compound; case; functional; remark; Voronoi atomic spin population ρ [electrons]; site-projected net spin of s character (PAW sphere) [electrons]; Np↑ − Np↓ in the atom's PAW sphere [electrons]; atomic d spin population ρd (PAW sphere) [electrons]
elemental silicon-I; Al_Si-Oᵢ, charge 0, spin 1/2, about Cs symmetry, nucleus: Si with 4 Si at 2.35 to 2.36 Å, 3.64 Å from the atom with the most spin; hybrid DFT (HSE06); "this charge is never the stable one; probably depends on the cell's size; sensitive to the k-mesh"; 0.051; 0.003; 0.021; 0.002